DFT results

Formula	System	Method	Remark	Kinetic energy left in the outward centre-of-mass motion of MoCl2 once free of the surface, estimated for a recoil of 12.84 eV [eV]
MoS2 monolayer with S partially exchanged for Cl (8.6 × 10¹⁴ cm⁻²)	recoil ejection of MoCl from the surface, collective outward-normal kick to MoCl including bridging ligands, 3 Mo-S, 2 Mo-Cl and 2 Cl-Mo surface bonds, Mo 1.97 Å below the highest atom, 1.40 nm² cell, 0 K	r2SCAN molecular dynamics	not checked against measurements	0.83